First-principles data

- inverse trirutile Cr2WO6 (space group P42/mnm), spins alternating (100) planes: RPBE net spin moment 0.00 μB/atom